DFT results

Al4Se3S (P3m1) was studied in GW (G0W0@PBE), where its calculated smallest direct gap equals 3.344 eV.

Measurements on Ga2O3 (C2/m) find a smallest direct gap of 4.9 eV (β, ARPES). beta-gallium oxide (C2/m) was studied in DFT-LDA, where its calculated smallest direct gap equals 1.918 eV.